DFT results

| Compound | Symmetry | System | Functional | Lowest optical phonon at the zone centre (negative if imaginary) [cm⁻¹] |
|---|---|---|---|---|
| orthorhombic S | #67 | - | HSE06+D3 | -34.83 |
| Ta2TiSi3C6 | P3m1 | +2.4% shear strain between [0001] and [11-20] | MACE-MPA-0 (machine-learned potential) | 47.68 |